HSE06 gives a Si–vacancy defect pair (Si<sub>C</sub>–V<sub>C</sub>) in 4H-SiC (4H polytype, charge -1, spin 1/2, on the quasi-cubic site of C and the quasi-cubic site of C, about C1 symmetry, nucleus: C with 4 Si at 1.86 to 1.90 Å, 4.79 Å from the atom with the most spin) a ¹³C isotropic hyperfine parameter a<sub>iso</sub> of 12.2 MHz, a ¹³C anisotropic hyperfine parameter b (A∥ = a + 2b) of 1.88 MHz, an atomic spin population (Voronoi partitioning) of 0.018 electrons, a N<sub>s</sub>↑ − N<sub>s</sub>↓ in the atom's PAW sphere of 0.002 electrons and a p contribution to the site's PAW-sphere spin magnetisation of 0.009 electrons.